First-principles data

* Mg₂Pd₃Sb, film, in (112̄0) orientation,, about 9 Å thick (on the ordered crystal's own axes), with Cd for the outermost Mg: hybrid DFT (HSE06) work function Φ 4.4 eV
* Ta₂NbCN₂ (space group P3m1, No. 156), O on the N site (next to 6 Ta), 1 in 8: hybrid DFT (HSE06) ΔE_sub -1.7 eV
* Ti4GaC2As (space group P-6m2): SevenNet-0 (machine-learned potential) V/N 14 Å³/atom
* (112̄0) Ge₅SSe₃Te surface (space group R3m, No. 160), 4.0 Å film: BLYP electron affinity (EA) 3.6 eV